Computed values

Formula, Space group, System, Theory, Half the trace of the surface stress tensor (tensile positive) [N/m]
TiW, Pmmn, "(011) surface, ending in TiW over TiW", DFT-r2SCAN, 2.8